According to r²SCAN, the (111) surface plane of IrO2 (iridium oxide) [Pa-3] has a surface energy of 1.83 J/m2.
At the r²SCAN+rVV10, from the optical spectrum level, Ba3Y2Ge2Se4 [R-3m] shows a plasma energy of the free electrons of 2.47 eV.
At the r²SCAN+rVV10 level, alpha-germanium telluride [R3m] shows a formation energy of -0.04 eV/atom. In experiments on it, the formation enthalpy is -7.8 kcal/mol (298 K).
According to Boltzmann transport at a constant relaxation time (r²SCAN's bands fitted to HSE06's, with spin-orbit coupling), CaCdO2 [Fd-3m] (temperature: 600, bands: hse06, doping: 21) has a peak power factor with electrons at 600 K for 10 fs of 6.3 μW/(cm K²), a peak power factor with electrons at 600 K for 10 fs along the best axis of 6.3 μW/(cm K²), a ratio of the best axis's peak power factor with electrons at 600 K to the worst axis's at that doping of 1.0, a Seebeck coefficient with 10²¹ holes per cm³ at 600 K from the bands alone of 224 μV/K, a conductivity mass with 10²¹ holes per cm³ at 600 K of 1.51 mₑ and a complexity factor with 10²¹ holes per cm³ at 600 K of 7.7.
According to HSE06 with spin-orbit coupling where it matters, at 300 K, BeGaNS [P3m1] has a density-of-states mass of the electrons in HSE06 of 0.30 mₑ.
According to HSE, HfTa3SiB3O16 [P-4m2] has a formation energy of -2.88 eV/atom.
At the r²SCAN+rVV10 level, BaTaVO6 [P21] shows a net magnetic moment of 0.00 μB/atom.
According to HSE06+D3, BiCuSe2 [Pnma] has a volume of 23.6 Å³/atom.
At the r²SCAN+U level, Ti3O4 [C2/m] shows a formation energy of -2.95 eV/atom.
According to GGA-PBEsol, W2ReO8F [C2/m] has a shear modulus of 114 GPa and a Young's modulus of 293 GPa.
At the r²SCAN level, LiSnS [C2/m] shows a calculated least direct gap of 0.60 eV.
According to HSE, Cs3AsTe3 [R3m] (temperature: 300) has a lattice thermal conductivity in its best direction at 300 K by the Boltzmann equation in HSE06 of 0.43 W/(m K), a mean lattice thermal conductivity with one isotope of each element at 300 K by the Boltzmann equation in HSE06 of 0.25 W/(m K), a share of the heat-carrying phonons' scattering that is by four-phonon collisions at 300 K by the Boltzmann equation in HSE06 of 21.2 %, a free path beyond which half of the heat is carried at 300 K by the Boltzmann equation in HSE06 of 3.4 nm, a lattice thermal conductivity along a at 300 K by the Boltzmann equation in HSE06 of 0.16 W/(m K) and a lattice thermal conductivity along b at 300 K by the Boltzmann equation in HSE06 of 0.16 W/(m K).
At the r²SCAN+rVV10 level, the Ca3Bi2Te6 (0001) surface [R-3m] shows an ionization energy of 5.83 eV.
According to r²SCAN, HfTiB4 [P6/mmm] has a phonon-limited resistivity at 300 K along the best direction of 5.88 μΩ cm, a ratio of the highest to the lowest resistivity by direction of 1.41, a phonon-limited resistivity at 77 K by Ziman's formula in r2SCAN of 0.33 μΩ cm, a rise of the phonon-limited resistivity with temperature at 300 K in r2SCAN of 0.531 % per K, a Drude lifetime of the electrons at 300 K in r2SCAN of 44.9 fs and a plasma energy in r2SCAN of 4.09 eV.
At the r²SCAN+rVV10 level, Be5ZnAs2Se3 [Imm2] shows a net magnetic moment of 0.00 μB/atom.
According to HSE, TiTaOs4AlSi [P4/mmm] has a calculated band gap of 0.12 eV.